Simulation summary

- Ca<sub>4</sub>AgIn<sub>3</sub> in P4/mmm: DFT (r2SCAN) Ca 3d PDOS at E<sub>F</sub> (states/eV/Ca atom) 0.39, Ag 4d PDOS at E<sub>F</sub> (states/eV/Ag atom) 0.035, In 5s PDOS at E<sub>F</sub> (states/eV/In atom) 0.040, In 5p PDOS at E<sub>F</sub> (states/eV/In atom) 0.52
- Nb<sub>2</sub>P in Pmma: DFT (r2SCAN) Nb 4d PDOS at E<sub>F</sub> (states/eV/Nb atom) 0.54, P 3p PDOS at E<sub>F</sub> (states/eV/P atom) 0.070
- ordered In<sub>3.5</sub>Ga<sub>0.5</sub>Bi in C2/c: r2SCAN+rVV10 In 5s PDOS at E<sub>F</sub> (states/eV/In atom) 0.11, In 5p PDOS at E<sub>F</sub> (states/eV/In atom) 0.26, Ga 4s PDOS at E<sub>F</sub> (states/eV/Ga atom) 0.086, Ga 4p PDOS at E<sub>F</sub> (states/eV/Ga atom) 0.30, Bi 6s PDOS at E<sub>F</sub> (states/eV/Bi atom) 0.045, Bi 6p PDOS at E<sub>F</sub> (states/eV/Bi atom) 0.43
- CaMnSbO<sub>6</sub> in P-31c: r2SCAN+U Ca 3d PDOS at E<sub>F</sub> (states/eV/Ca atom) 0.033, Mn 3d PDOS at E<sub>F</sub> (states/eV/Mn atom) 0.46, Sb 5s PDOS at E<sub>F</sub> (states/eV/Sb atom) 0.001, Sb 5p PDOS at E<sub>F</sub> (states/eV/Sb atom) 0.013, O 2p PDOS at E<sub>F</sub> (states/eV/O atom) 0.77
- YMg2ZnSn2 in Pmc21: DFT (r2SCAN) Y 4d PDOS at E<sub>F</sub> (states/eV/Y atom) 0.86, Zn 3d PDOS at E<sub>F</sub> (states/eV/Zn atom) 0.007, Sn 5s PDOS at E<sub>F</sub> (states/eV/Sn atom) 0.024, Sn 5p PDOS at E<sub>F</sub> (states/eV/Sn atom) 0.21
- TiFeAs in Pnma: DFT (r2SCAN) Ti 3d PDOS at E<sub>F</sub> (states/eV/Ti atom) 0.80, Fe 3d PDOS at E<sub>F</sub> (states/eV/Fe atom) 0.56, As 4s PDOS at E<sub>F</sub> (states/eV/As atom) 0.007, As 4p PDOS at E<sub>F</sub> (states/eV/As atom) 0.064
- Nb<sub>14</sub>MoAl in P4/mmm: DFT (r2SCAN) Nb 4d PDOS at E<sub>F</sub> (states/eV/Nb atom) 1.01, Mo 4d PDOS at E<sub>F</sub> (states/eV/Mo atom) 0.77, Al 3p PDOS at E<sub>F</sub> (states/eV/Al atom) 0.31
- SrAgGaGe2 in I-4m2: DFT (r2SCAN) Sr 4d PDOS at E<sub>F</sub> (states/eV/Sr atom) 0.13, Ag 4d PDOS at E<sub>F</sub> (states/eV/Ag atom) 0.042, Ga 4s PDOS at E<sub>F</sub> (states/eV/Ga atom) 0.094, Ga 4p PDOS at E<sub>F</sub> (states/eV/Ga atom) 0.11, Ge 4s PDOS at E<sub>F</sub> (states/eV/Ge atom) 0.029, Ge 4p PDOS at E<sub>F</sub> (states/eV/Ge atom) 0.19
- Ti<sub>2</sub>Ir<sub>3</sub>Al<sub>2</sub> in R-3m: DFT (r2SCAN) Ti 3d PDOS at E<sub>F</sub> (states/eV/Ti atom) 0.60, Ir 5d PDOS at E<sub>F</sub> (states/eV/Ir atom) 0.19, Al 3p PDOS at E<sub>F</sub> (states/eV/Al atom) 0.28
- BaPd<sub>3</sub>Sn<sub>2</sub> in P6/mmm: DFT (r2SCAN) Ba 5d PDOS at E<sub>F</sub> (states/eV/Ba atom) 1.23, Pd 4d PDOS at E<sub>F</sub> (states/eV/Pd atom) 0.23, Sn 5s PDOS at E<sub>F</sub> (states/eV/Sn atom) 0.094, Sn 5p PDOS at E<sub>F</sub> (states/eV/Sn atom) 0.51
- La<sub>3</sub>AgGa<sub>3</sub>Ge<sub>2</sub> in P-62m: DFT (r2SCAN) La 5d PDOS at E<sub>F</sub> (states/eV/La atom) 0.66, La 4f PDOS at E<sub>F</sub> (states/eV/La atom) 0.082, Ag 4d PDOS at E<sub>F</sub> (states/eV/Ag atom) 0.14, Ga 4s PDOS at E<sub>F</sub> (states/eV/Ga atom) 0.091, Ga 4p PDOS at E<sub>F</sub> (states/eV/Ga atom) 0.27, Ge 4s PDOS at E<sub>F</sub> (states/eV/Ge atom) 0.023
- Ni<sub>2</sub>IrS<sub>4</sub> in Imma: DFT (r2SCAN) Ni 3d PDOS at E<sub>F</sub> (states/eV/Ni atom) 0.71, Ir 5d PDOS at E<sub>F</sub> (states/eV/Ir atom) 0.62, S 3p PDOS at E<sub>F</sub> (states/eV/S atom) 0.49
- Ta2TeS3 in Imm2: r2SCAN+rVV10 Ta 5d PDOS at E<sub>F</sub> (states/eV/Ta atom) 1.29, Te 5s PDOS at E<sub>F</sub> (states/eV/Te atom) 0.014, Te 5p PDOS at E<sub>F</sub> (states/eV/Te atom) 0.38, S 3p PDOS at E<sub>F</sub> (states/eV/S atom) 0.18
- TaNb2O6 in P42/mnm: DFT (r2SCAN) Ta 5d PDOS at E<sub>F</sub> (states/eV/Ta atom) 0.32, Nb 4d PDOS at E<sub>F</sub> (states/eV/Nb atom) 0.73, O 2p PDOS at E<sub>F</sub> (states/eV/O atom) 0.054
- Sr<sub>2</sub>PdPt<sub>4</sub>Sb<sub>3</sub> in P-4m2: DFT (r2SCAN) Sr 4d PDOS at E<sub>F</sub> (states/eV/Sr atom) 0.34, Pd 4d PDOS at E<sub>F</sub> (states/eV/Pd atom) 0.66, Pt 5d PDOS at E<sub>F</sub> (states/eV/Pt atom) 0.38, Sb 5s PDOS at E<sub>F</sub> (states/eV/Sb atom) 0.043, Sb 5p PDOS at E<sub>F</sub> (states/eV/Sb atom) 0.48
- RuZn<sub>4</sub> in I4/m: DFT (r2SCAN) Ru 4d PDOS at E<sub>F</sub> (states/eV/Ru atom) 0.58, Zn 3d PDOS at E<sub>F</sub> (states/eV/Zn atom) 0.007
- IrAu5Zn6 in C2/m: DFT (r2SCAN) Ir 5d PDOS at E<sub>F</sub> (states/eV/Ir atom) 0.54, Au 5d PDOS at E<sub>F</sub> (states/eV/Au atom) 0.065, Zn 3d PDOS at E<sub>F</sub> (states/eV/Zn atom) 0.007
- Y<sub>3</sub>PdPt<sub>2</sub> in Cmmm: DFT (r2SCAN) Y 4d PDOS at E<sub>F</sub> (states/eV/Y atom) 0.56, Pd 4d PDOS at E<sub>F</sub> (states/eV/Pd atom) 0.19, Pt 5d PDOS at E<sub>F</sub> (states/eV/Pt atom) 0.20
- Ta<sub>2</sub>NbRh<sub>3</sub> in Pmma: DFT (r2SCAN) Ta 5d PDOS at E<sub>F</sub> (states/eV/Ta atom) 0.94, Nb 4d PDOS at E<sub>F</sub> (states/eV/Nb atom) 1.03, Rh 4d PDOS at E<sub>F</sub> (states/eV/Rh atom) 0.39
- Mg<sub>2</sub>AgAu in Fm-3m: DFT (r2SCAN) Ag 4d PDOS at E<sub>F</sub> (states/eV/Ag atom) 0.025, Au 5d PDOS at E<sub>F</sub> (states/eV/Au atom) 0.040
- Ca<sub>2</sub>Pt<sub>3</sub>Al in R-3m: DFT (r2SCAN) Ca 3d PDOS at E<sub>F</sub> (states/eV/Ca atom) 0.24, Pt 5d PDOS at E<sub>F</sub> (states/eV/Pt atom) 0.22, Al 3p PDOS at E<sub>F</sub> (states/eV/Al atom) 0.43
- La11Ru3C18 in R-3: DFT (r2SCAN) La 5d PDOS at E<sub>F</sub> (states/eV/La atom) 0.55, La 4f PDOS at E<sub>F</sub> (states/eV/La atom) 0.11, Ru 4d PDOS at E<sub>F</sub> (states/eV/Ru atom) 0.31, C 2p PDOS at E<sub>F</sub> (states/eV/C atom) 0.11
- Y3Ni2Cu4 in C2/m: DFT (r2SCAN) Y 4d PDOS at E<sub>F</sub> (states/eV/Y atom) 0.97, Ni 3d PDOS at E<sub>F</sub> (states/eV/Ni atom) 0.47, Cu 3d PDOS at E<sub>F</sub> (states/eV/Cu atom) 0.096
- B2 NiGa in Pm-3m: DFT (r2SCAN) Ni 3d PDOS at E<sub>F</sub> (states/eV/Ni atom) 0.48, Ga 4s PDOS at E<sub>F</sub> (states/eV/Ga atom) 0.045, Ga 4p PDOS at E<sub>F</sub> (states/eV/Ga atom) 0.22